Simulation summary

crystal & space group & functional & remark & result \\
\hline
tetragonal RhPt₁₂Zn₃ & P4/mmm & r2SCAN & metallic, and in good metals electrons carry most of the heat & ratio of bulk modulus to shear modulus 2.98; speed of longitudinal sound waves 4.36 km s⁻¹; shear sound velocity 2.10 km s⁻¹; average speed of sound 2.36 km s⁻¹; Debye temperature 286 K; amorphous limit of the lattice thermal conductivity 0.79 W/(m·K) \\
rhombohedral MgB₉N & R-3m & r2SCAN shifted to the HSE06 gap & - & calculated optical absorption onset relative to Eg 0.67 eV; threshold energy for direct absorption of 10 per micrometer 4.09 eV; direct absorption coefficient at 589 nm 0.00 per μm; ideal solar cell efficiency for a 0.5 μm thick absorber with direct absorption only 4.9 % \\